DFT results

Compound  System  Theory  Remark  Result
interstitial molecular O2 in amorphous In-Ga-Zn-O with In:Ga:Zn of 1:1:2  at a site beside a void where it rests at charge 0 as a triplet O2 molecule, with O bonded to no metal, and O bonded to no metal, Fermi level at the conduction band minimum, against O2 gas  HSE06 (relaxed in HSE06)  a learned potential made the glass; not checked against measurements, and a related check on crystals missed; without dispersion; one site in one model  formation energy (charge 0) 1.30 eV; formation energy (charge -1) 0.69 eV; formation energy (charge -2) 0.57 eV
O-site N dopant in a-InGaZnO4  at an O site originally bonded to Zn at 1.92 Å, Zn at 1.95 Å, In at 2.09 Å, Zn at 2.22 Å, Fermi level at the conduction band minimum, against ½N2 and ½O2  HSE  a learned potential made the glass; not checked against measurements, and a related check on crystals missed; a single hole may be bound too weakly; one site in one model  formation energy (charge 0) 4.71 eV
O-site N in amorphous In-Zn mixed oxide ([In]:[Zn] = 1:1)  at an O site originally bonded to In at 2.08 Å, In at 2.12 Å, In at 2.15 Å, Fermi level at the conduction band minimum, against ½N2 and ½O2  HSE  a learned potential made the glass; not checked against measurements, and a related check on crystals missed; one site in one model; may include the glass's own relaxation; includes a lasting rearrangement of the glass  formation energy (charge +1) 5.88 eV
CHCCHC adsorbate on Ru(10-15)  -  r²SCAN+rVV10//rev-vdW-DF2  the same calculation in rev-vdW-DF2 missed its lab check  formation energy (against CH4(g) and H2(g)) 4.01 eV